V_Sn⁰ (next to 3 S and 3 Se) in a sheet of HfS4Se2Sn2 (periodic cell with 27 atoms) was studied in HSE06 hybrid DFT (remark: doubtful), where its E_vac − E_VBM equals 6.54 eV.
Within DFT-LDA, the (100) surface of In3GaTe2Se2 [C2] (8.1 Å film) (remark: doubtful: the cells may differ in a second way, such as a distortion that only some of them made, so their differences needn't come from the stated change) is found to have an E_vac − E_VBM of 5.15 eV.
Within GGA-PBE, HZO (100) [#119] (8.0-Å-thick slab) is found to have an E_vac − E_VBM of 6.71 eV.
Within r2SCAN meta-GGA, t-zirconia (100) (5.4-Å-thick slab) is found to have an E_vac − E_VBM of 5.00 eV.
Within GGA-PBE, a (110) thin film of LiN3Si2 (around 9 Å in thickness, indices relative to the ordered structure's axes, outermost Li exchanged for Cu) is found to have an E_vac − E_VBM of 5.26 eV.
Within r2SCAN+rVV10, a nanosheet of bismuth selenide is found to have an E_vac − E_VBM of 6.21 eV.
Within GGA-PBE, C2SiSn (11-20) [#156] (8.4-Å-thick slab) is found to have an E_vac − E_VBM of 4.85 eV.
A nanosheet of GeS2Se2Sn [#6] (2L) was studied in PBE+D3(BJ) (remark: doubtful), where its E_vac − E_VBM equals 6.15 eV.
In the lab, SiO2 (amorphous) shows an ionisation energy of 9.4 eV. alpha-quartz silica (0001) (5.5-Å-thick slab) was studied in GGA-PBE, where its E_vac − E_VBM equals 8.52 eV.
A nanosheet of portlandite (CaH2O2) (2L) was studied in DFT-LDA, where its E_vac − E_VBM equals 5.10 eV.
Within PBE0@PBE, c-boron nitride (110) (16.6-Å-thick slab) is found to have an E_vac − E_VBM of 7.99 eV.
A sheet of 1T-PtSe2 [P-3m1] (2 layers) was studied in GGA-PBE, where its E_vac − E_VBM equals 4.80 eV.
Within GGA-PBEsol, the (100) surface of MgCd2S3 [Pmn21] (6.1 Å film) is found to have an E_vac − E_VBM of 6.00 eV.
Within SCAN, a nanosheet of SSeZr [#156] (3L) (remark: doubtful) is found to have an E_vac − E_VBM of 6.00 eV.
Experimentally, KCl (Fm-3m) has an ionisation energy of 8.72 eV (photoelectric threshold). Within GGA-PBEsol, the (110) surface of B2 KCl [Pm-3m] (13.2 Å film) is found to have an E_vac − E_VBM of 5.56 eV.
A nanosheet of Cl3Cr2F3 [#146] (2L) was studied in LDA+U (remark: doubtful), where its E_vac − E_VBM equals 6.46 eV.